Simulation summary

| crystal | symmetry | theory | lowest ω$_{opt}$(Γ) (< 0 if imaginary) [cm-1] |
|---|---|---|---|
| PbCdBr$_2$I$_2$ | No. 12 | r2SCAN+D3(BJ) | 33.13 |